Calculated properties

compound & space group & case & theory & remark & step formation energy per period [meV] & step formation energy per length [meV/Å] \\
\hline
titanium & P6$_{3}$/mmc, #194 & open [1$\bar{1}$00] step on the (0001) surface, vicinal (1 1 $\bar{2}$ 11), 8.0 Å terraces, step height 1 ML, no reconstruction, avg. of 2 alternating steps & RPBE on rescaled PBEsol geometries & the same calculation in r2SCAN+rVV10 missed its lab check & 416 & 81.0 \\